an MFM capacitor at V = 0 (film: Pca21 HfO2 (001), both electrodes: Ru (0001)) (8 cation planes thick, hcp Ru strained to fit the film, abrupt single-domain model, polarization counted from cubic fluorite) was studied in r2SCAN+rVV10 (remark: this method missed its lab check; the electrode is strained by up to 6.4%; includes any change in the interface's bonding), where its change in electron Schottky barrier height on polarization reversal (P away from minus toward the electrode) equals -0.22 eV, its change in electron Schottky barrier height on polarization reversal, scaled to a thick film (P away from minus toward the electrode) equals -0.21 eV and its effective screening length of the electrodes equals -0.017 Å.